half-Heusler LiZnN, (110)-oriented surface, thickness t = 6.9 Å
functional: DFT (PBEsol)
surface formation energy: 1.08 J m-2

Pb$_3$SSe$_2$ [Immm, #71], (010)-oriented surface, thickness t = 9.1 Å
functional: SevenNet-0 (machine-learned potential)
surface formation energy: 0.18 J m-2

fluorite-type ScH$_2$ [Fm-3m, #225], (110)-oriented surface, thickness t = 8.4 Å
functional: PET-OMAD-S (machine-learned potential)
surface formation energy: 1.33 J m-2

ordered Hf$_{0.5}$Ti$_{0.5}$O$_2$ [I4$_1$/amd, #141], (110)-oriented surface, thickness t = 7.1 Å
functional: DFT-LDA
remark: doubtful: it includes the strain energy of another functional's geometry
surface formation energy: 1.31 J m-2

W-Mo compound WMo$_2$ [Fmmm, #69], (001)-oriented surface, thickness t = 13.3 Å
functional: MACE-MPA-0 (machine-learned potential)
surface formation energy: 2.87 J m-2

GeSc2SeTe3 [Imm2], (010) surface, 5.9 Å film
functional: DFT (PBEsol)
remark: doubtful: it includes the strain energy of another functional's geometry
surface formation energy: 0.29 J m-2

B2 NiAl [Pm-3m], (110) surface, 12.1 Å film
functional: DFT (PBEsol)
surface formation energy: 1.81 J m-2

ordered Mg$_{0.25}$Zn$_{0.75}$S$_{0.5}$Se$_{0.5}$ [P3m1, #156], (11-20)-oriented surface, thickness t = 8.0 Å
functional: PET-OMat-S (machine-learned potential)
surface formation energy: 0.30 J m-2

nickel silicide (NiSi$_2$) [Fm-3m, #225], (111)-oriented surface, thickness t = 9.3 Å
functional: DFT (PBEsol)
surface formation energy: 1.22 J m-2

Au-Ag compound Au$_4$Ag [R-3m, #166], (10-11)-oriented surface, thickness t = 5.0 Å
functional: DFT (PBEsol)
surface formation energy: 1.13 J m-2

Ni [Fm-3m, #225], (111)-oriented surface, thickness t = 5.9 Å
functional: EAM (force field)
surface formation energy: 1.44 J m-2
expt.: Ni (Fm-3m): mean surface energy = 2.28 J/m² (solid-vapor surface)

nickel palladium silicide (NiPdSi) [F-43m, #216], (110)-oriented surface, thickness t = 5.9 Å
functional: DFT (PBE)
surface formation energy: 1.22 J m-2